Relaxed structures from a DFT study of these cases, among others:
- a bilayer of H-WSeTe (Se-W-Te from the bottom) in AbA BcB stacking; sites lettered from the bottom, anions in capitals
- a bilayer of H-WSeTe (Se-W-Te from the bottom) in AbA CaC stacking; sites lettered from the bottom, anions in capitals
- a bilayer of H-WSeTe (Se-W-Te from the bottom) midway between AbA BcB and AbA CaC stacking; sites lettered from the bottom, anions in capitals
- a bilayer of H-WSeTe (Se-W-Te from the bottom) in AbA AbA stacking; sites lettered from the bottom, anions in capitals
- a bilayer of H-WSeTe (Se-W-Te from the bottom) sliding from AbA BcB to AbA CaC stacking; sites lettered from the bottom, anions in capitals
- a bilayer of H-WSeTe (Se-W-Te from the bottom) with its upper layer shifted 1/6 of the cell's long diagonal from AbA AbA stacking; sites lettered from the bottom, anions in capitals
- a bilayer of H-WSeTe (Se-W-Te from the bottom) with its upper layer shifted 5/12 of the cell's long diagonal from AbA AbA stacking; sites lettered from the bottom, anions in capitals
- a bilayer of H-WSeTe (Se-W-Te from the bottom) with its upper layer shifted 7/12 of the cell's long diagonal from AbA AbA stacking; sites lettered from the bottom, anions in capitals

They can include metastable forms, forms that only their symmetry keeps from distorting, and reference structures, such as a clean host or a free molecule. Many lattices were held, and may come from another functional.

A free-standing sheet (2 Se, 2 Te and 2 W atoms), relaxed in r2SCAN+rVV10:
6
Lattice="2.9611 -1.7096 0 2.9611 1.7096 0 0 0 25" pbc="T T F"
Se 0 0 7.006
W 1.974 0 8.619
Te 0 0 10.478
Se 0 0 14.522
W 1.974 0 16.137
Te 0 0 17.994

A free-standing sheet (2 Se, 2 Te and 2 W atoms), relaxed in r2SCAN+rVV10 with the layers' lateral shift held:
6
Lattice="2.9611 -1.7096 0 2.9611 1.7096 0 0 0 25" pbc="T T F"
Se 0.003 0 7.137
W 1.975 0 8.751
Te 5.918 0 10.61
Se 0.99 0 14.391
W 2.961 0 16.006
Te 0.984 0 17.863

A free-standing sheet (2 Se, 2 Te and 2 W atoms), relaxed in r2SCAN+rVV10:
6
Lattice="2.9611 -1.7096 0 2.9611 1.7096 0 0 0 25" pbc="T T F"
Se 0 0 7.326
W 1.974 0 8.94
Te 0 0 10.799
Se 1.974 0 14.202
W 3.948 0 15.816
Te 1.974 0 17.673

A free-standing sheet (2 Se, 2 Te and 2 W atoms), relaxed in r2SCAN+rVV10 with the layers' lateral shift held:
6
Lattice="2.9611 -1.7096 0 2.9611 1.7096 0 0 0 25" pbc="T T F"
Se 5.92 0 7.289
W 1.974 0 8.903
Te 0.002 0 10.762
Se 2.466 0 14.238
W 4.442 0 15.853
Te 2.469 0 17.711

A free-standing sheet (2 Se, 2 Te and 2 W atoms), relaxed in r2SCAN+rVV10 with the layers' lateral shift held:
6
Lattice="2.9611 -1.7096 0 2.9611 1.7096 0 0 0 25" pbc="T T F"
Se 0 0 7.258
W 1.974 0 8.872
Te 0 0 10.731
Se 2.961 0 14.27
W 4.935 0 15.885
Te 2.961 0 17.742

A free-standing sheet (2 Se, 2 Te and 2 W atoms), relaxed in r2SCAN+rVV10 with the layers' lateral shift held:
6
Lattice="2.9611 -1.7096 0 2.9611 1.7096 0 0 0 25" pbc="T T F"
Se 0.001 0 7.274
W 1.974 0 8.888
Te 5.921 0 10.746
Se 3.456 0 14.254
W 5.429 0 15.869
Te 3.453 0 17.726

A free-standing sheet (2 Se, 2 Te and 2 W atoms), relaxed in r2SCAN+rVV10:
6
Lattice="2.9611 -1.7096 0 2.9611 1.7096 0 0 0 25" pbc="T T F"
Se 0 0 7.299
W 1.974 0 8.914
Te 0 0 10.772
Se 3.948 0 14.228
W 0 0 15.844
Te 3.948 0 17.7

A free-standing sheet (2 Se, 2 Te and 2 W atoms), relaxed in r2SCAN+rVV10 with the layers' lateral shift held:
6
Lattice="2.9611 -1.7096 0 2.9611 1.7096 0 0 0 25" pbc="T T F"
Se 5.919 0 7.132
W 1.973 0 8.746
Te 0.004 0 10.605
Se 4.932 0 14.395
W 0.987 0 16.01
Te 4.938 0 17.868

A free-standing sheet (2 Se, 2 Te and 2 W atoms), relaxed in rev-vdW-DF2:
6
Lattice="2.9562 -1.7068 0 2.9562 1.7068 0 0 0 25" pbc="T T F"
Se 0 0 7.014
W 1.971 0 8.647
Te 0 0 10.526
Se 0 0 14.474
W 1.971 0 16.109
Te 0 0 17.986

A free-standing sheet (2 Se, 2 Te and 2 W atoms), relaxed in rev-vdW-DF2 with the layers' lateral shift held:
6
Lattice="2.9562 -1.7068 0 2.9562 1.7068 0 0 0 25" pbc="T T F"
Se 0.003 0 7.14
W 1.971 0 8.773
Te 5.908 0 10.653
Se 0.989 0 14.348
W 2.956 0 15.983
Te 0.982 0 17.86

A free-standing sheet (2 Se, 2 Te and 2 W atoms), relaxed in rev-vdW-DF2:
6
Lattice="2.9562 -1.7068 0 2.9562 1.7068 0 0 0 25" pbc="T T F"
Se 0 0 7.345
W 1.971 0 8.977
Te 0 0 10.857
Se 1.971 0 14.144
W 3.942 0 15.778
Te 1.971 0 17.655

A free-standing sheet (2 Se, 2 Te and 2 W atoms), relaxed in rev-vdW-DF2 with the layers' lateral shift held:
6
Lattice="2.9562 -1.7068 0 2.9562 1.7068 0 0 0 25" pbc="T T F"
Se 5.91 0 7.303
W 1.971 0 8.936
Te 0.002 0 10.816
Se 2.462 0 14.185
W 4.434 0 15.819
Te 2.465 0 17.696

A free-standing sheet (2 Se, 2 Te and 2 W atoms), relaxed in rev-vdW-DF2 with the layers' lateral shift held:
6
Lattice="2.9562 -1.7068 0 2.9562 1.7068 0 0 0 25" pbc="T T F"
Se 0 0 7.268
W 1.971 0 8.901
Te 0 0 10.78
Se 2.957 0 14.22
W 4.927 0 15.855
Te 2.956 0 17.732

A free-standing sheet (2 Se, 2 Te and 2 W atoms), relaxed in rev-vdW-DF2 with the layers' lateral shift held:
6
Lattice="2.9562 -1.7068 0 2.9562 1.7068 0 0 0 25" pbc="T T F"
Se 0.001 0 7.285
W 1.971 0 8.919
Te 5.911 0 10.797
Se 3.451 0 14.202
W 5.42 0 15.838
Te 3.447 0 17.714

A free-standing sheet (2 Se, 2 Te and 2 W atoms), relaxed in rev-vdW-DF2:
6
Lattice="2.9562 -1.7068 0 2.9562 1.7068 0 0 0 25" pbc="T T F"
Se 0 0 7.314
W 1.971 0 8.947
Te 0 0 10.825
Se 3.942 0 14.174
W 0 0 15.81
Te 3.942 0 17.686

A free-standing sheet (2 Se, 2 Te and 2 W atoms), relaxed in rev-vdW-DF2 with the layers' lateral shift held:
6
Lattice="2.9562 -1.7068 0 2.9562 1.7068 0 0 0 25" pbc="T T F"
Se 5.909 0 7.136
W 1.97 0 8.769
Te 0.004 0 10.648
Se 4.924 0 14.352
W 0.985 0 15.987
Te 4.93 0 17.864

A free-standing sheet (2 Se, 2 Te and 2 W atoms), relaxed in optB86b-vdW:
6
Lattice="2.9535 -1.7052 0 2.9535 1.7052 0 0 0 25" pbc="T T F"
Se 0 0 7.01
W 1.969 0 8.644
Te 0 0 10.524
Se 0 0 14.476
W 1.969 0 16.112
Te 0 0 17.989

A free-standing sheet (2 Se, 2 Te and 2 W atoms), relaxed in optB86b-vdW with the layers' lateral shift held:
6
Lattice="2.9535 -1.7052 0 2.9535 1.7052 0 0 0 25" pbc="T T F"
Se 0.003 0 7.134
W 1.969 0 8.768
Te 5.903 0 10.648
Se 0.988 0 14.352
W 2.953 0 15.988
Te 0.981 0 17.865

A free-standing sheet (2 Se, 2 Te and 2 W atoms), relaxed in optB86b-vdW:
6
Lattice="2.9535 -1.7052 0 2.9535 1.7052 0 0 0 25" pbc="T T F"
Se 0 0 7.338
W 1.969 0 8.971
Te 0 0 10.852
Se 1.969 0 14.149
W 3.938 0 15.784
Te 1.969 0 17.662

A free-standing sheet (2 Se, 2 Te and 2 W atoms), relaxed in optB86b-vdW with the layers' lateral shift held:
6
Lattice="2.9535 -1.7052 0 2.9535 1.7052 0 0 0 25" pbc="T T F"
Se 5.905 0 7.296
W 1.969 0 8.93
Te 0.002 0 10.81
Se 2.46 0 14.19
W 4.43 0 15.826
Te 2.463 0 17.704

A free-standing sheet (2 Se, 2 Te and 2 W atoms), relaxed in optB86b-vdW with the layers' lateral shift held:
6
Lattice="2.9535 -1.7052 0 2.9535 1.7052 0 0 0 25" pbc="T T F"
Se 0 0 7.262
W 1.969 0 8.895
Te 0 0 10.776
Se 2.954 0 14.225
W 4.922 0 15.861
Te 2.953 0 17.738

A free-standing sheet (2 Se, 2 Te and 2 W atoms), relaxed in optB86b-vdW with the layers' lateral shift held:
6
Lattice="2.9535 -1.7052 0 2.9535 1.7052 0 0 0 25" pbc="T T F"
Se 0.001 0 7.279
W 1.969 0 8.913
Te 5.906 0 10.793
Se 3.447 0 14.207
W 5.415 0 15.843
Te 3.444 0 17.72

A free-standing sheet (2 Se, 2 Te and 2 W atoms), relaxed in optB86b-vdW:
6
Lattice="2.9535 -1.7052 0 2.9535 1.7052 0 0 0 25" pbc="T T F"
Se 0 0 7.31
W 1.969 0 8.944
Te 0 0 10.823
Se 3.938 0 14.176
W 0 0 15.814
Te 3.938 0 17.69

A free-standing sheet (2 Se, 2 Te and 2 W atoms), relaxed in optB86b-vdW with the layers' lateral shift held:
6
Lattice="2.9535 -1.7052 0 2.9535 1.7052 0 0 0 25" pbc="T T F"
Se 5.904 0 7.13
W 1.968 0 8.764
Te 0.004 0 10.644
Se 4.919 0 14.356
W 0.985 0 15.992
Te 4.926 0 17.869

A free-standing sheet (2 Se, 2 Te and 2 W atoms), relaxed in LDA:
6
Lattice="2.9122 -1.6814 0 2.9122 1.6814 0 0 0 25" pbc="T T F"
Se 0 0 7.034
W 1.941 0 8.65
Te 0 0 10.516
Se 0 0 14.484
W 1.941 0 16.102
Te 0 0 17.966

A free-standing sheet (2 Se, 2 Te and 2 W atoms), relaxed in LDA with the layers' lateral shift held:
6
Lattice="2.9122 -1.6814 0 2.9122 1.6814 0 0 0 25" pbc="T T F"
Se 0.003 0 7.185
W 1.942 0 8.8
Te 5.821 0 10.667
Se 0.973 0 14.333
W 2.912 0 15.951
Te 0.968 0 17.815

A free-standing sheet (2 Se, 2 Te and 2 W atoms), relaxed in LDA:
6
Lattice="2.9122 -1.6814 0 2.9122 1.6814 0 0 0 25" pbc="T T F"
Se 0 0 7.431
W 1.941 0 9.046
Te 0 0 10.914
Se 1.941 0 14.087
W 3.883 0 15.705
Te 1.941 0 17.57

A free-standing sheet (2 Se, 2 Te and 2 W atoms), relaxed in LDA with the layers' lateral shift held:
6
Lattice="2.9122 -1.6814 0 2.9122 1.6814 0 0 0 25" pbc="T T F"
Se 5.822 0 7.382
W 1.941 0 8.998
Te 0.002 0 10.865
Se 2.426 0 14.136
W 4.368 0 15.754
Te 2.428 0 17.618

A free-standing sheet (2 Se, 2 Te and 2 W atoms), relaxed in LDA with the layers' lateral shift held:
6
Lattice="2.9122 -1.6814 0 2.9122 1.6814 0 0 0 25" pbc="T T F"
Se 0 0 7.338
W 1.942 0 8.953
Te 0 0 10.82
Se 2.913 0 14.18
W 4.854 0 15.799
Te 2.912 0 17.663

A free-standing sheet (2 Se, 2 Te and 2 W atoms), relaxed in LDA with the layers' lateral shift held:
6
Lattice="2.9122 -1.6814 0 2.9122 1.6814 0 0 0 25" pbc="T T F"
Se 0.001 0 7.359
W 1.942 0 8.975
Te 5.823 0 10.841
Se 3.4 0 14.158
W 5.339 0 15.778
Te 3.396 0 17.641

A free-standing sheet (2 Se, 2 Te and 2 W atoms), relaxed in LDA:
6
Lattice="2.9122 -1.6814 0 2.9122 1.6814 0 0 0 25" pbc="T T F"
Se 0 0 7.394
W 1.941 0 9.01
Te 0 0 10.875
Se 3.883 0 14.123
W 0 0 15.744
Te 3.883 0 17.606

A free-standing sheet (2 Se, 2 Te and 2 W atoms), relaxed in LDA with the layers' lateral shift held:
6
Lattice="2.9122 -1.6814 0 2.9122 1.6814 0 0 0 25" pbc="T T F"
Se 5.822 0 7.18
W 1.941 0 8.796
Te 0.003 0 10.662
Se 4.851 0 14.338
W 0.971 0 15.956
Te 4.857 0 17.82

A free-standing sheet (2 Se, 2 Te and 2 W atoms), relaxed in r2SCAN+rVV10 with the layers' lateral shift held:
6
Lattice="2.9611 -1.7096 0 2.9611 1.7096 0 0 0 25" pbc="T T F"
Se 2.961 1.706 7.203
W 1.974 -0.001 8.818
Te 2.961 -1.705 10.676
Se 2.961 0.424 14.324
W 4.935 0.428 15.939
Te 2.961 0.431 17.797
